Computed values

PbSnSTe(010) surface (P21/m), 4.3 Å thick film by LAK => CBM depth below vacuum 3.3 eV